| Formula | Symmetry | Case | Method | Computed direct band gap [eV] | experiment |
|---|---|---|---|---|---|
| Cs2Cd2BrCl5 | Cm | on the lattice of Cs2Pb2BrCl5 | r2SCANh+SOC | 3.698 | - |
| Cd4HgSe5 | R3m | - | r2SCAN+D4 | 0.468 | - |
| ZnO | P63mc | -0.5% biaxial strain in the (11-20) plane | vdW-DF-cx | 0.666 | unstrained ZnO (hexagonal, P63mc): band gap 3.3 eV |
| NaCa₂CsCl₆ | R3 | - | PBEsol | 5.189 | - |
| chalcopyrite AgGaSe₂ | - | - | evGW0@r2SCAN | 1.373 | band gap 1.8 eV (chalcopyrite, 298 K) |
| wurtzite CdS | - | +4.5% (0001) biaxial strain | M06 | 2.421 | unstrained CdS (wurtzite, P63mc): band gap 2.45 eV (direct) |
| HgSbOSe | C2 | - | PBEsol | 1.267 | - |
| Ba₃Ta₂O₈ | R3̄m | - | HSE06 | 6.112 | - |